Task: estimate the r²SCAN result for an O atom (bonded to 2 In, 1 Ga and 1 Zn; 3.10 Å from the defect) at an O vacancy holding one H (charge +1; as H on metal; the missing O was bonded to 2 In and 1 Ga; nearest metals Ga at 1.9 Å, In at 2.1 Å, In at 2.7 Å, In at 3.5 Å and In at 3.6 Å) in a-InGaZnO4 (remark: not checked against measurements; a learned potential made the glass; without the cell's charged background, about 0.2 eV higher per unit of positive charge; with the core hole its sign may differ).
Answer: initial-state chemical shift of the O 1s binding energy from its mean in the defect-free film -0.29 eV and change in the atom's initial-state O 1s binding energy on introducing the defect 0.04 eV